* Y$_8$As$_3$PS$_3$ in R$\bar{3}$m, no. 166: r²SCAN+SOC density of states within about 0.4 eV of the Fermi level 0.353 states/eV per atom
* CoSn2 in I4/mcm, Sb substituting for Sn, 1 in 16: r²SCAN+rVV10 density of states within about 0.4 eV of the Fermi level 0.476 states/eV per atom
* nickel germanide (Ni$_5$Ge$_3$) in P6$_3$/mcm, no. 193, Sb$_\text{Ge}$, 1 of 12 replaced: GGA-PBEsol density of states within about 0.4 eV of the Fermi level 0.419 states/eV per atom
* ZrCuSn intermetallic in Pnma, no. 62: HSE density of states within about 0.4 eV of the Fermi level 0.325 states/eV per atom
* Ir$_2$NiCu$_2$Al$_3$ intermetallic in Cmm2, no. 35, Pt$_\text{Ni}$, 1 of 4 replaced: r²SCAN+rVV10 density of states within about 0.4 eV of the Fermi level 0.442 states/eV per atom
* Nb4MnFe3 in Im-3m: HSE density of states within about 0.4 eV of the Fermi level 0.587 states/eV per atom, spin polarisation near the Fermi level 21.53 %, largest spin moment on one atom 3.045 μB
* Ti$_{11}$SbAl$_4$C$_8$ in P$\bar{6}$m2, no. 187, middle dopant pair: HSE density of states within about 0.4 eV of the Fermi level 0.269 states/eV per atom
* Hf3Rh4In in R-3m, neutral Hf-on-Rh antisite (8-fold site), 32-atom cell: HSE density of states within about 0.4 eV of the Fermi level 0.522 states/eV per atom